DFT results

Crystal & Space group & Case & Functional & Remark & Magnetization M [μB/atom] \\
\hline
Al7Co2Fe2 & No. 12 & (010)-oriented surface, 7.4 Å thin film & MS1 & - & 0.4 \\
CaNi2O5 & No. 59 & (100)-oriented surface, 5.4 Å thin film & HSE06 hybrid DFT & - & 0.2 \\
O2V(R) & - & (110)-oriented surface, 6.4 Å thin film & HSE12s & - & 0.3 \\
FeNiTe & No. 164 & two-dimensional structure, 1 ML & DFT-LDA & - & 0.8 \\
NaCl-type AsU & - & (001)-oriented surface, 17.1 Å thin film & MVS & - & 1.4 \\
Rh2Ti & - & slab model of the (010) surface, thickness ≈ 12 Å, Mn substituted for the outermost Ti & HSE06 hybrid DFT & - & 0.6 \\
FeIr5 & No. 8 & (010)-oriented surface, 4.1 Å thin film & HSE12s & - & 0.6 \\
Co6Fe4Ni5Pd & No. 1 & - & HISS & - & 1.8 \\
MgMnRhPt & F-43m & (110) surface, 8.6 Å film & DFT-LDA & - & 1.0 \\
CsTe2Ti & No. 15 & (001)-oriented surface, 8.8 Å thin film & HSE06 hybrid DFT & - & 0.2 \\
Al4Co3Mn & No. 123 & - & HSEsol & - & 0.4 \\
CrN6Ti5 & No. 12 & (010)-oriented surface, 13.3 Å thin film & HSE06 hybrid DFT & not the ground state & 0.2 \\
EuPd3 & No. 221 & (111)-oriented surface, 4.7 Å thin film & HSEsol & - & 1.8 \\
YbCoNiSi2 & F222 & - & HSEsol & - & 0.2 \\
Co2MnNi2Pt4 & No. 71 & - & r2SCAN meta-GGA & - & 1.1 \\
Al6Cu3Mn & No. 156 & - & HSE12s & - & 0.3 \\
Ni5PdPt4 & No. 123 & (101)-oriented surface, 10.6 Å thin film & DFT (PBEsol) & - & 0.5 \\
CrS3Th & No. 62 & - & DFT (PBEsol) & not the ground state & 0.5 \\
La3Mn2N5 & No. 71 & (100)-oriented surface, 7.2 Å thin film & BEEF-vdW & not the ground state & 0.4 \\
Co10CrTi & No. 1 & - & r2SCAN meta-GGA & doubtful & 1.3 \\
Zn2Al3MnS8 & R-3m & - & HSE06 hybrid DFT & - & 0.3 \\
CuTe8V4 & No. 216 & - & MS-PBEl & - & 0.5 \\
Co2Ni2GeSi3 & Fmm2 & (110) surface, 4.4 Å film & HISS & - & 0.4 \\
HfMn2Nb & No. 225 & - & mBEEF & - & 0.1 \\